DFT results

formula, symmetry, system, theory, remark, result, measured
zinc-blende cadmium(II) sulfide, -, -, r2SCAN meta-GGA, -, Hill-averaged shear modulus G_H 17.29 GPa; Young's modulus (Voigt–Reuss–Hill average) 47.39 GPa; elastic constant C11 73.64 GPa; elastic constant C12 54.68 GPa; elastic constant C44 25.83 GPa; ν (Hill average) 0.370, "CdS (P63mc): Young's modulus = 41 GPa (polycrystal, 298 K); CdS (hexagonal, P63mc): shear modulus = 15 GPa (polycrystal, 293 K), Poisson's ratio = 0.38 (polycrystal, 293 K)"
ordered Sn0.5Si0.5O2(010) surface, Cmmm, thickness t = 9.8 Å, GGA-PBEsol, doubtful: it includes the strain energy of another functional's geometry, specific surface energy 1.3 J/m^2, -
ordered Mg0.25Zn0.75O(010) surface, Amm2, thickness t = 3.9 Å, GGA-PBEsol, doubtful: the cell's symmetry or starting geometry may have kept it from a lower structure, ⟨d_NN⟩ 1.902 Å; slab thickness d between the centres of the outermost atoms 2.712 Å; minimum atomic pair distance r_min 1.858 Å, -
ordered Hf0.5Ti0.5Ge0.5Si1.5, C2, -, MACE-MPA-0 (machine-learned potential), without LO-TO splitting, highest Γ-point phonon frequency 320 cm^-1, -